With PBEsol on HSE06 geometries, we obtain for magnesium on the silicon site in 3C-SiC (3C polytype, charge -1, spin 1/2, about C3v symmetry, nucleus: Mg with 4 C at 2.06 to 2.20 Å, part of the defect, 2.2 Å from the atom with the most spin) a magnesium-25 quadrupole coupling constant eQV_zz/h of 15.5 MHz and a Voronoi spin population of the atom of 0.046 electrons.
With PBEsol ΔSCF on r2SCAN geometries, we obtain for a complex of chlorine on the selenium site and indium on the zinc site in sphalerite ZnSe (charge 0, atom: Se with 3 Zn at 2.43 to 2.45 Å and 1 In at 2.72 Å, 2.7 Å from the defect) (remark: such values missed their lab check, which had only other elements) a ΔE_B(Se 3d) relative to the perfect crystal of -0.24 eV.